Computed values

compound & symmetry & system & theory & result \\
\hline
Co3N & P6322 & - & PBEsol+DMFT & maximum dynamically screened moment of a d shell in the paramagnetic state 0.508 μB; highest instantaneous on-site magnetic moment of the d electrons 1.554 μB \\
Al7AgLa2 & P-4m2 & tin dopant on an aluminum site (site 2 of 5), 1 of 28 replaced & r2SCAN & ΔE_sub 0.55 eV \\
SnNi2Sb & Pmmn & - & r2SCAN & ΔEf -0.25 eV atom⁻¹ \\
(100) Al2GaTi3 surface & C2/m & film thickness 4.2 Å & r2SCAN & average nearest-neighbor distance ⟨dNN⟩ 2.761 angstrom; film thickness t from the outermost nuclear positions 2.925 angstrom; min. internuclear distance 2.745 angstrom \\